Calculated properties

ωB97M-V//r2SCAN+rVV10 predicts that the reaction Hf(Me2amd)* + F* + H(Me2amd)(g) → Hf(Me2amd)2* + HF(g) (Me2amd = N,N'-dimethylacetamidinate) at the added Hf atom (originally bonded to 6 F) on HfF$_4$(100) with an extra HfF$_4$ formula unit (1.52 nm² cell) (remark: not checked against measurements) has a reaction energy of the ligand's uptake of -0.12 eV.

HSE06 on HSE06+D3(BJ) geometries predicts that an S atom (bonded to 3 Mo at 2.39 to 2.40 Å; 2.9 Å from the defect's centre; 1.5 Å into the monolayer MoS2 from the interface) at an O vacancy (charge +2; 1.1 Å into the amorphous HfO2 from the interface) in a stack of 1L MoS$_2$ covered by amorphous HfO$_2$ (remark: one small model of the interface; the defect has rebonded away from its first site) has a ground-state intrinsic atomic orbital (IAO) charge on the sulfur atom of -0.20 e.

r2SCAN+rVV10 gives the band of the skeletal bend at CH bonded to two C and two Mo (mixed with the skeletal bend at CH bonded to two C and Mo; the lower in wavenumber of 2 such; one mode per cell) at the reacting site after the step C5H5* → C5H4* + H* (earlier: Cp is adsorbed alone) on bare Mo(110) (1.1 nm² cell) (remark: not checked against measurements; the product may have lower forms) an IR intensity per cell from the dynamic dipole normal to the surface of 0.0 km/mol.

r2SCAN on r2SCAN+rVV10 geometries predicts that a surface Hf atom (bonded to 4 O and 2 F, and to Cl of the adsorbate; 1.0 Å below the adsorbate-free surface's top heavy atom; Hf-O 1.93 to 2.24 Å, Hf-F 2.09 to 2.12 Å, Hf-adsorbate Cl 2.97 Å) beside intact adsorbed AlCl3 on fluorinated (001) surface of monoclinic HfO$_2$ with a bridging F coverage of 7.6 nm⁻² (coverage 0.95 per nm²) (remark: one of several forms of this termination; the surface is metastable, as it has a lower form) has a ground-state q$_{Bader}$(Hf) of 2.66 e and a Bader charge on core-ionised Hf, counting the hole's positive charge of 2.81 e.

RPBE on r2SCAN geometries predicts that vacancy-mediated Ga diffusion in NbC (Fm$\bar{3}$m, cubic) (on C's site, paired with a vacancy of C) (remark: not checked against measurements; the ideal crystal is unstable in this method) has an E$_b$(solute–vacancy), with E$_b$ > 0 for attraction of -0.02 eV.

DD-RSH-CAM predicts that a Fe atom occupying a Zn lattice site in MgZn$_7$Se$_8$ (F$\bar{4}$3m, cubic) (an ordered alloy, on the 24g site with 4 Se neighbours at a mean 2.46 Å) (remark: less sure for a partly filled d or f shell; this method missed its lab check) has a (0/+1) level relative to the valence band maximum of 0.65 eV and a (0/+1) level's depth below the conduction band minimum of 2.55 eV.

harmonic transition-state theory on RPBE//rev-vdW-DF2 gives the elementary step Mo(NH$_2$)(PF$_3$)$_2$* → Mo(NH)(PF$_3$)$_2$* + H* on β-Mo$_2$N(001) (Mo/N termination) a 200 °C forward rate constant, log10(k/s⁻¹) of 1.4, a 300 °C forward rate constant, log10(k/s⁻¹) of 3.6, a 400 °C forward rate constant, log10(k/s⁻¹) of 5.2 and a log10 of the backward rate constant in site⁻¹ s⁻¹ at 300 °C and unit coverages of 1.2.

DFT (PBEsol) predicts that the band of the symmetric Ru-O stretch of O bonded to In and three Ru (mixed with the O-In stretch of In bonded to two C and O; one mode per cell) at the reacting site after the step InMe3 → InMe2* + Me* on Ru(0001) with hcp-site O at one-quarter-monolayer coverage in a (2×2) arrangement (1.0 nm² cell) (remark: not checked against measurements; another conformer than in r2SCAN+rVV10; the product may have lower forms) has an IR intensity per cell from the dynamic dipole normal to the surface of 40 km/mol.

r2SCAN-D4/SMD//B3LYP-D4 predicts that the acidic hydrolysis of the Si-Si bond of Si(SiH$_3$)$_2$F-SiH$_3$ (Si cluster model) by H$_3$O⁺(aq) (3 further explicit waters, etchant at 1 mol/L, a second alternative to the lowest path found, associative path) (remark: this method missed its lab check; probably too high, as the hydronium must stay beside the bond) has a Gibbs free energy barrier at 25 °C (largest rise from the reactants or any preceding minimum) of 165.6 kJ mol⁻¹.

RPBE//rev-vdW-DF2 predicts that the reaction NiCp(NO)* → Ni(Cp)* + NO* on Ni-terminated δ-Ni2Si(100) (axes b < a < c) precovered with 5.7 CH3 per nm² (1.05 nm² cell) (remark: the layer rearranges into a higher form than its reference, and a lower one may exist; DFT didn't follow the whole path) has an apparent activation energy relative to the gas-phase reactant of 0.95 eV.

DFT (r2SCAN) predicts that interstitial H at the coherent interface of C54 TiSi2(001) with O-terminated α-quartz SiO2(0001) (one solute atom per 0.59 nm², matched at 1:1 surface cells, rotated by 0.1°, SiO2 strained by -2.9% and -3.4%, with a the shortest axis and c the longest) (remark: this method missed its lab check; an idealized interface, with no sites tried inside the SiO2; the fracture surfaces are metastable; the host has moments that may be an artifact; the conductor would break within itself first; the bare oxygen-rich face may have a lower form) has a solute-induced change in the work of separation per solute atom in the Rice-Wang model, solute on the TiSi$_2$ side after fracture (negative = embrittling) of -1.02 eV and a change in work of separation per unit area, solute on the TiSi$_2$ fracture surface of -0.28 J m-2.

optB88-vdW//rev-vdW-DF2 gives the reaction Ni(iPr-dad)2* → Ni(CH3CH(CH3)NCHCHNC(CH3)CH3)(iPr-dad)* + H* on Al/Ni-terminated NiAl(110) precovered with 1.8 CH3CH(CH2)CH3 per nm² (1.64 nm² cell, iPr-dad: 1,4-diisopropyl-1,4-diazabutadiene) (remark: the same calculation in rev-vdW-DF2 missed its lab check on clean surfaces' barriers) an E$_{TS}$ − E$_{IS}$, with the adsorbed reactant as initial state of 0.77 eV and a ΔE$_a$,app (covered − clean), with gas-phase reference states of -0.07 eV.

DFT (r2SCAN) gives H bound to the Mo vacancy in MoSi$_2$ (I4/mmm, tetragonal) (H next to 1 Si) a nearest H–Si separation of 1.53 angstrom and a H offset from the closest perfect-lattice Mo position (a vacancy) of 1.25 angstrom.

HSE06 on r2SCAN geometries predicts that a Zn atom (bonded to 4 O at 1.95 to 2.03 Å) in amorphous Ga-Zn-O with Ga:Zn = 2:1 (defect-free, quenched sample 7) (remark: such values missed their lab check; a learned potential made the glass) has a C_Q (e²qQ/h) of ⁶⁷Zn of 36.5 MHz.

RPBE//r2SCAN+rVV10 gives the etch step (*Si)2(*SiH)Si(NH2) + HF(g) → (*Si)(*SiH)SiF(NH2) + *SiH (HF breaking the Si-Si back bond) on Si(100)-(2×1), with one NH2 and one H on each dimer, and every NH2 on the same side of the row (1.18 nm² cell) (remark: r2SCAN+rVV10 missed its lab check on barriers) an activation energy from the adsorbed state of 1.87 eV, a barrier height relative to the separated reactants of 1.37 eV and a reverse activation barrier of 1.56 eV.

PBE0-D3(BJ) on r2SCAN+rVV10 geometries predicts that the reaction Ge-Se + HCl → Ge-Cl + H-Se of one molecule with one Ge-Se bond in amorphous GeSe (at one 2.4 Å bond picked as typical, with the attacked Ge bonded to 4 Se, and the leaving Se to 2 Ge at an angle of 98° to the bond) (remark: barely checked against measurements; a learned potential made the glass; probably about 0.2 eV too low, to judge by coupled cluster on molecules; the highest of 2 saddles; a higher saddle may lie on the way) has an energy of the transition state with respect to the separated reactants (free molecule and glass) of 0.84 eV and a barrier height from the molecule's lowest-energy configuration adjacent to the bond of 0.90 eV.

HSE06 on r2SCAN+rVV10 geometries predicts that layered hexagonal phase of Zn$_{0.67}$Mg$_{0.33}$O with indium on 12.5% of the cation sites and a compensating cation-vacancy concentration of 6.25% of those sites, constrained to stay flat (stress-free, one quasi-random Zn23Mg16In6O48 cell) (remark: not checked against measurements) has a valence-band maximum relative to that of the wurtzite phase, aligned at the anions of 0.17 eV and a CBM relative to wurtzite CBM (aligned at the anions) of 0.13 eV.

r2SCAN + transition-state theory predicts that hydrogen interstitial (H_i) in a-In-Ga-Zn-O with In:Ga:Zn = 2:1:3 (162-atom sample no. 1) (remark: a learned potential made the glass; not checked against measurements) has a proton/deuteron diffusivity ratio (100 °C) of 1.6, a proton/deuteron diffusivity ratio (200 °C) of 1.4, a proton/deuteron diffusivity ratio (300 °C) of 1.3 and a proton/deuteron diffusivity ratio (400 °C) of 1.3.

PBEsol ΔSCF on r2SCAN+rVV10 geometries predicts that a Cl atom (in Cl4W; bonded to W; one of 4 alike) of the adsorbed product of the step O-H* + O-WCl5* → (O)2WCl4* + HCl (earlier: WCl6 binds at O-H and loses Cl as HCl) on OH-terminated amorphous SiO$_2$ (4.1 OH nm⁻²) (coverage 0.69 per nm²) (remark: its lab check passed, but had no case like this; one small patch, and a learned potential made the glass; the surface is metastable, as it has a lower form; the product may have lower forms; less sure, as electrons probably drifted into a level that the hole pulls down) has a binding energy E$_b$ of the chlorine 2p3/2 level with respect to the vacuum level of the surface without adsorbates (calibrated to one measured line) of 204.64 eV.

HSE06 ΔSCF predicts that an Al atom (bonded to 3 O at 1.71 to 1.77 Å and 1 N at 1.91 Å; bonded to the added N; 0.4 Å into the amorphous Al2O3 from the interface) at an O vacancy with added N (charge +3; spin moment 2 μB; 1.1 Å into the amorphous In3GaZn2O8 from the interface) in a stack of amorphous Al$_2$O$_3$/amorphous In$_3$GaZn$_2$O$_8$ heterostructure (remark: atoms' shifts narrowly missed their lab check; one small model of the interface; the mean of any spin-split line; includes a wider rearrangement of the stack; atoms move off their sites; the frozen core made Al's shifts 12% off in test molecules) has an Al 2p chemical shift from the average binding energy in the bulk-like region of the amorphous Al$_2$O$_3$ in the absence of the defect of 0.83 eV.

DFT (r2SCAN) gives Ru solute at the CSL-matched Mo(110)‖Ti(0001) interface (substituting on the most open Mo site, one solute atom per 1.05 nm², matched at 15:14 surface cells, rotated by 0.4°, Ti strained by 1.4% and -0.6%) (remark: not checked against measurements; an idealized interface, with no sites tried inside the Ti; the partner has distorted; may depend strongly on the coverage) an impurity segregation energy with respect to the substitutional position in bulk Mo (negative = attractive) of -0.83 eV.

rev-vdW-DF2 predicts that the reaction CH3CHCH* → CH3CCH* + H* on Si/Ti-terminated Ti5Si3(0001) (remark: this method missed its lab check; the program warned about an electronic state; no saddle, as the path falls straight to the products) has a maximum energy along the proposed reaction path, relative to the adsorbed reactant of 0.00 eV.

hybrid DFT (HSE06) predicts that the Ga vacancy complexed with a Be atom occupying a Ga lattice site in wurtzite GaN (P6$_3$mc, hexagonal) (charge -1, spin 3/2, about C1 symmetry) has a spin population summed over all Be atoms of 0.00 electrons, a spin population summed over all Ga atoms of -0.04 electrons and a spin population summed over all N atoms of 3.04 electrons.

DFT (r2SCAN) predicts that Au impurity in IrSi (Pnma, orthorhombic) (rich limits set by the pure elements or spontaneous vacancies, ignoring other compounds) (remark: this method missed its lab check; this route is in doubt) has an Ir-rich equilibrium activation enthalpy of diffusion via V_Ir, with its most stable site as the zero of energy of 4.97 eV and an equilibrium E$_a$ for Ir-vacancy-assisted diffusion from the ground-state site, Si-rich of 3.51 eV.

r2SCAN+rVV10 predicts that polar orthorhombic (Pca21) HfO2 with N on 3.12% of the anion sites and compensating vacancies on 1.56% of the O sites ((111) film at +2% biaxial strain, Hf32O61N2 cell, lowest unconstrained path found for polarization reversal in 32 formula units) (remark: not checked against measurements) has an energy barrier to polarisation reversal, ΔE$_b$ of 37.1 meV per formula unit.

RPBE at r2SCAN's lattice predicts that the Be vacancy complexed with a B atom occupying a Be lattice site in wurtzite BeO (charge -1, Cs symmetry) has a minimum B-O bond distance at the defect site of 1.424 angstrom.

DD-RSH-CAM predicts that Ru in an interstitial position in Ga$_7$AlAs$_8$ (F$\bar{4}$3m, cubic) (an ordered alloy) (remark: a lower state may be missing; this method missed its lab check) has a lowest thermodynamically stable charge state of 0.00 e.

r2SCAN+rVV10 predicts that a freestanding (010)-oriented ZrO$_2$ thin film 2 cation layers thick, cut from the ferroelectric orthorhombic Pca2_1 phase (polar axis c, with 2 H2O taken up on each face per 27 Å² cell) (remark: not checked against measurements; the bare film is only metastable; sensitive to the arrangement of H) has a change in ionization potential relative to the bare film (from the bulk VBM, averaged over both surfaces) of -0.18 eV.

ωB97M-V with measured sublimation enthalpies gives the overall reaction W(CO)$_6$(g) + (18/5) CH$_3$CH(CH$_3$)OH(g) → W(s) + (24/5) CH$_3$C(CH$_3$)O(g) + (12/5) CO$_2$(g) (remark: this method missed its lab check) a reaction enthalpy ΔH at T = 298 K of -1.35 eV.

hybrid DFT (HSE06) gives Sc on Ge's site in rutile GeO2 (P42/mnm) (charge 0, spin 1/2, about Cs symmetry, nucleus: Ge with 6 O at 1.88 to 1.91 Å, 4.32 Å from the atom with the most spin, mean of 2 alike) (remark: the isotropic part lacks core polarization) an a$_{iso}$(⁷³Ge) of 1.39 MHz and a ⁷³Ge dipolar hyperfine constant T (A∥ = a$_{iso}$ + 2T) of -0.08 MHz.

r2SCAN+rVV10 with HSE06 band edges gives Mg in an interstitial position in orthorhombic Sb$_2$Se$_3$ (Pnma, orthorhombic) (in the growth that favours it most, with chemical potentials relative to the elements of -2.46 eV for Mg) (remark: a lower state may be missing; not checked against measurements) a formation energy at the VBM for charge state +2 of -0.46 eV, a formation energy at the VBM for charge state 0 of 1.57 eV and a defect formation energy at mid-gap of 0.95 eV.

DFT (r2SCAN) gives an O atom (bonded to 1 In and 2 Ga at 1.82 to 2.18 Å) in amorphous In-Ga-Zn oxide (In:Ga:Zn = 1:4:1) (defect-free, quenched sample 8) (remark: such values missed their lab check; a learned potential made the glass) a C_Q (e²qQ/h) of ¹⁷O of 5.20 MHz and an EFG asymmetry parameter η of 0.30.